| formula | space group | case | functional | remark | isotropic hyperfine interaction with the ²⁹Si nucleus [MHz] | axial spin-dipolar term b of the ²⁹Si A-tensor (A∥ = a_iso + 2b) [MHz] |
|---|---|---|---|---|---|---|
| quartz (SiO₂) | P3₂21 | (Zr_Si–Hf_Si) defect complex, charge +1, spin 1/2, about C1 symmetry, nucleus: Si with 4 O at 1.60 to 1.62 Å, 3.28 Å from the atom with the most spin | DD-PBE0 on HSE06 geometries | the isotropic part lacks core polarization | 1.31 | -0.44 |